SnGeO4 [P21/c], neutral antisite Ge on the Sn sublattice, pure-element reservoirs, 24-atom supercell
functional: DFT (LDA)
remark: doubtful: it includes the strain energy of another functional's geometry
formation enthalpy: 1.2 eV

TeSe [P2]
functional: r2SCAN+D3(BJ)
maximum zone-centre vibrational frequency of the computational cell: 212.6 cm⁻¹
enthalpy of mixing ΔH_mix with respect to pure P3121 tellurium and P3121 selenium: 12.17 meV/atom

HfSiO4 (110) surface [I41/amd], 4.7 Å thick film
functional: DFT (LDA)
theoretical minimum direct band gap: 4.013 eV

VTiMo2N4 [P-3m1], O incorporated on the N sublattice (next to 3 Mo and 3 V), 25% O-doped
functional: DFT (PBEsol)
lattice parameter along the a axis: 2.805 Å
unit-cell edge length c: 11.15 Å
doped-site bond distance d_avg, averaged over the 6 nearest neighbours: 2.192 Å
ΔV_atom/V_atom: 1.197 %

CdHgSSe [R3m], neutral Cd vacancy, 28-atom supercell
functional: DFT (PBEsol)
remark: doubtful: the moment doesn't fit the electron count, so bands are partly filled on this k-mesh
total spin moment per cell: 0.735 Bohr magnetons
max. atomic spin moment m_s: 0.081 Bohr magnetons

InAlPSb (11-20) surface [R3m], 6.3 Å thick film
functional: DFT (PBEsol)
conduction band minimum below the vacuum level: 4.9 eV

In2SbP [P-4m2]
functional: revPBE+D3(BJ)
cell volume per atom: 30 A^3/atom

MgZnO2 [Pmn21]
functional: SCAN
remark: doubtful: it includes the strain energy of another functional's geometry
formation energy from the elements: -2.3 eV/atom

SiGe5N8 [Pm]
functional: DFT (PBEsol)
theoretical widest gap in the density of states around E_F: 2.373 eV
theoretical E_gap (HOMO-LUMO): 2.373 eV

α-Ge (001) surface, d_slab = 13.0 Å, hydrogen termination
functional: DFT (PBEsol)
ionisation energy: 4.6 eV

HfTiGe2Si2 [F222]
functional: MACE-MPA-0 (machine-learned potential)
cell volume per atom: 16 A^3/atom

wurtzite ZnSe (10-10) surface, 10.4 Å thick film
functional: MACE-MPA-0 (machine-learned potential)
γ_surf: 0.3 J/m²
experiment: ZnSe (F-43m): surface energy = 0.6 J/m² ((110) face, fracture energy, fracture experiments)